Calculated properties

defect chalcopyrite HgAl₂Se₄ by DFT-r2SCAN -> energy to give off solid Se 0.77 eV per Se atom, mass that the first step gives off as Se 13.8 %
Ca3TiOS4 (space group Pca21) by the learned potential PET-MAD, at its own relaxed structure and not DFT's -> volume in a learned potential, at its own relaxed structure 22.23 Å³ per atom, formation energy in a learned potential, at its own relaxed structures -2.152 eV per atom, energy above rivals in a learned potential, at its own relaxed structures 295 meV per atom
La₄SbO₄I (space group C2/m) by G0W0 with the Bethe-Salpeter equation (from r²SCAN) -> energy of the lowest direct exciton by G0W0 and the Bethe-Salpeter equation 1.03 eV, calculated binding energy of the exciton that the optical gap counts 0.22 eV
silver diphosphide (space group P2₁/c) by DFT-r2SCAN -> energy of formation -0.05 eV per atom [experimental value: formation enthalpy -44.3 kJ/mol]
potassium diiodoargentate (space group P4̄2₁m) by r²SCAN+rVV10 -> net moment 0.00 μB per atom
Mg₄(CN₂)N₂ (space group Pnma) by DFT-r2SCAN -> volume 11.1 Å³ per atom
BaYNiO₄ (space group P1̄) by r²SCAN+U -> energy of formation -2.63 eV per atom
YPaIr (space group Pnma) by DFT-r2SCAN -> density 11.86 g/cm³, energy above competing phases 24 meV/atom, cohesive energy 6.57 eV/atom, states at Fermi level 0.97 per eV per atom
ZrVO₃ (space group R3̄) by r²SCAN+U -> net moment 0.00 μB per atom
ordered Ga₀.₅Al₀.₅I₂ (space group P2₁/c) by G₀W₀@r²SCAN, before the exciton -> calculated band gap by G0W0, before the exciton 5.04 eV
Hg₂MnF₆ (space group P2₁/c) by r²SCAN+U+rVV10 -> largest atomic moment 4.18 μB, magnetisation 0.00 T, lead of parallel spins over the best other order -10 meV per magnetic atom
Mg₃RuO₅ (space group Cm) by DFT-r2SCAN -> energy of formation -2.34 eV per atom
ferric titanate (space group C2) by r²SCAN+U -> largest atomic moment 3.93 μB, magnetisation 0.00 T, lead of parallel spins over the best other order -168 meV per magnetic atom
NbVMn₄ (space group F4̄3m) by DFT-PBEsol -> shear modulus 85 GPa, Young's modulus 231 GPa
Bi₂ZrO₅ (space group P2) by r²SCAN+rVV10 -> density 8.05 g/cm³, energy above competing phases 35 meV/atom, cohesive energy 5.40 eV/atom
Mg₄HfN₄ (space group R3̄m) by DFT-r2SCAN -> net moment 0.00 μB per atom